Task: estimate the HSE06 on r2SCAN geometries result for an In atom (bonded to 4 O; to 5 O without the defect; 2.39 Å from the defect) at an O vacancy (charge +2; the missing O was bonded to 3 In and 1 Zn; nearest metals In at 2.4 Å, In at 2.6 Å, Zn at 2.8 Å, In at 3.2 Å and Zn at 3.3 Å) in low-density a-InGaZnO4 (ρ = 5.24 g/cm³) (remark: such values missed their lab check, which had only other elements; a learned potential made the glass; includes a lasting rearrangement of the glass).
Answer: quadrupole coupling C_Q of ¹¹⁵In -283 MHz